r²SCAN-D4//ωB97X-D3(BJ) predicts that the gas-phase dissociative ionization e⁻ + Me2NNH2 → (CH3)2NNH⁺ + H + 2 e⁻ (parent molecule: 1,1-dimethylhydrazine) has a thermochemical threshold energy at 0 K of 9.80 eV.